| formula | space group | case | method | remark | defect formation energy ΔH$_{D}$,q (q = 0, E$_{F}$ = E$_{V}$) [eV] |
|---|---|---|---|---|---|
| BiO$_{6}$VZn$_{2}$ | #2 | Al$_{\mathrm{Zn}}$, 2i site at (0.28, 0.91, 0.59), under the growth conditions most favorable for the defect | r2SCAN with HSE06 band edges | further charges may be stable | 1.44 |